DFT results

Within DFT (r2SCAN), the (010) surface plane of SnCuPd<sub>4</sub> [C2/m] (12.9 Å slab) is found to have a mean nearest-neighbor separation of 2.700 Å, a slab thickness between the outermost nuclei of 11.37 Å and a minimum interatomic distance of 2.674 Å.
Within hybrid DFT (HSE06), the (11-20) surface plane of ZnRh<sub>2</sub>Ba [R-3m] (6.6 Å slab) is found to have a workfunction of 3.11 eV.